Computed values

ZrO₂/SiO₂ gate stack on Si(001), O atom (bonded to 1 Si at 1.59 Å and 1 Zr at 2.01 Å with an angle of 160°; 0.1 Å into the amorphous ZrO2 from the SiO2/ZrO2 interface nearest the channel's lower face) in a stack / HSE06 ΔSCF (remark: atoms' shifts narrowly missed their lab check; one small model of the interface; includes this model's interface dipole) / shift in oxygen 1s binding energy from the average for atoms inside the amorphous SiO₂ layer atop the channel -1.07 eV
MgO (Fm-3m), N on O's site next to interstitial H, charge 0, atom: O with 6 Mg at 2.02 to 2.12 Å, 3.7 Å from the defect / HSE06 ΔSCF on r²SCAN geometries (remark: such values missed their lab check) / binding-energy shift of the O 1s photoemission peak from its position in the defect-free material 0.10 eV
SiO₂/Si(001) stack (structure 3), O atom (bonded to 2 Si at 1.62 Å with an angle of 152°; 2.0 Å from the defect's centre; 0.1 Å into the amorphous SiO2 from the interface) at a Si dangling bond (backed by two Si and one O) with added F (charge 0; 0.2 Å into the Si from the interface) in a stack / HSE06 ΔSCF (remark: atoms' shifts narrowly missed their lab check; one small model of the interface) / O 1s chemical shift relative to the same atom in the absence of the defect 0.21 eV
bixbyite indium(III) oxide (No. 206), C–C complex (C_O–C_O), charge +2, atom: O with 4 In at 2.10 to 2.28 Å, 3.3 Å from the defect / HSE06 ΔSCF on r²SCAN geometries (remark: such values missed their lab check) / binding-energy shift of the O 1s photoemission peak from its position in the defect-free material 1.11 eV
disilicon dinitride oxide (No. 36), vacancy–O complex (Va_Si–O_N), charge -3, atom: O with 2 Si at 1.60 Å, part of the defect / HSE06 ΔSCF on r²SCAN geometries (remark: such values missed their lab check) / binding-energy shift of the O 1s photoemission peak from its position in the defect-free material -1.94 eV
TaN(001)/a-Al₂O₃/TaN(001) MIM structure with 4.8 added oxygen atoms per nm², O atom (bonded to 1 Al at 1.75 Å and 1 Ta at 1.86 Å with an angle of 132°; 3.4 Å from the defect's centre; 2.0 Å into the amorphous Al2O3 from the electrode's outer plane) at an O vacancy (2.0 Å into the amorphous Al2O3 from the electrode's outer plane) in a stack / r²SCAN ΔSCF (remark: atoms' shifts narrowly missed their lab check; one small model of the interface; the stack has a lower, rebuilt form; a lower structure may be missing) / O 1s chemical shift relative to the same atom in the absence of the defect 0.49 eV
a-SiO₂/a-InGaZnO₄ stack, O atom (bonded to 1 Si at 1.61 Å and 1 In at 2.00 Å with an angle of 132°; 1.8 Å from the defect's centre; 0.9 Å into the amorphous SiO2 from the interface) at an O vacancy with added 2 H (charge +2; 1.0 Å into the amorphous SiO2 from the interface) in a stack / PBEsol ΔSCF on HSE06 geometries (remark: atoms' shifts narrowly missed their lab check; one small model of the interface; includes a wider rearrangement of the stack; includes this model's interface dipole) / O 1s core-level shift with respect to the mean binding energy in the interior of a-InGaZnO₄ without the defect 1.27 eV / initial-state contribution to the O 1s core-level shift relative to the mean line position inside defect-free amorphous InGaZnO₄ 0.30 eV / O 1s CLS, screening part (ref. mean line inside defect-free a-InGaZnO₄) 0.97 eV
amorphous InGaZnO4, O atom (neighbours Ga at 1.81 Å (which has 4 O), Ga at 1.85 Å (4 O), Zn at 2.08 Å (4 O)), defect-free, quenched sample 5 / HSE06 ΔSCF on r²SCAN geometries (remark: not checked against measurements; a learned potential made the glass) / EB(O 1s) − ⟨EB(O 1s, defect-free film)⟩ 0.74 eV